First-principles data

NH on a suspended single layer of MoS2, non-dissociative adsorption, θ = 0.72 nm⁻² | rev-vdW-DF2//r2SCAN+rVV10 (remark: not checked against measurements) | electronic adsorption energy ΔE_ads, exothermic negative: -2.00 eV